compound & space group & system & theory & remark & surface energy [J/m2] \\
\hline
CaPtAl2 & R3m & (11-20) surface, 8.6 Å film & r²SCAN+SOC & doubtful: it includes the strain energy of another functional's geometry & 1.25 \\
Mg4VO5 (001) & I4/m, #87 & 8.5 Å slab & optB88-vdW & not the ground state; doubtful: it includes the strain energy of another functional's geometry & 1.24 \\
SrPdSi3 (100) & I4mm, #107 & 10.7 Å slab & HSE06 & doubtful: it includes the strain energy of another functional's geometry & 0.85 \\
Zr3IrRh2Zn3 (10-10) & P-62m, #189 & 18.8 Å slab & r²SCAN+SOC & doubtful: it includes the strain energy of another functional's geometry & 1.93 \\
K2S2O5 (010) & P21/m, #11 & 12.3 Å slab & SevenNet-l3i5 (machine-learned potential) & - & 0.27 \\
YAgOSe (11-20) & R-3m, #166 & 5.9 Å slab & r2SCAN & doubtful: the cells may differ in a second way, such as a distortion that only some of them made, so their differences needn't come from the stated change & 0.71 \\
AgBiSTe & P4/nmm & (100) surface, 11.7 Å film & PET-MAD-S 1.6 (machine-learned potential) & - & 0.24 \\
In2SbBi (110) & I-42d, #122 & 7.0 Å slab & HSE06 & doubtful: it includes the strain energy of another functional's geometry & 0.37 \\
CoNi3 (110) & P4/mmm, #123 & 6.9 Å slab & optPBE-vdW & doubtful: it includes the strain energy of another functional's geometry & 2.39 \\
NbNi3 (001) & Pmmn, #59 & 13.5 Å slab & HSE06 & doubtful: it includes the strain energy of another functional's geometry & 2.65 \\
Pd5Se & C2/m & (010) surface, 4.3 Å film & HSE06 & doubtful: it includes the strain energy of another functional's geometry & 0.93 \\
Cd2Zn2S3Te (11-20) & R3m, #160 & 10.1 Å slab & PET-OMat-S (machine-learned potential) & - & 0.12 \\
BiAsSe & Pnma & (110) surface, 3.5 Å film & PBEsol & - & 0.34 \\
Sc3NiZn2 (010) & Cmmm, #65 & 20.6 Å slab & MACE-MPA-0 (machine-learned potential) & - & 1.22 \\
CdHg2S3 (100) & Imm2, #44 & 6.2 Å slab & r2SCAN & - & 0.35 \\
Zr2N2O (101) & I4/mmm, #139 & 11.3 Å slab & PBEsol & - & 1.04 \\